{"formula": "reduced-density amorphous InGaZnO4 (ρ = 5.24 g cm⁻³)", "case": "O atom (bonded to 1 In, 1 Ga and 1 Zn; 2.33 Å from the defect) at interstitial H (charge -1; as a hydroxyl; nearest metals Zn at 2.4 Å, Zn at 2.4 Å, Ga at 2.7 Å, In at 3.0 Å and Zn at 3.4 Å)", "xc": "HSE06 on r2SCAN geometries", "remark": "such values missed their lab check; a learned potential made the glass; metals trap two of the electrons, and in HSE06 such forms are almost never as stable as charge +1; includes a lasting rearrangement of the glass", "quadrupole coupling C_Q of ¹⁷O [MHz]": -4.48}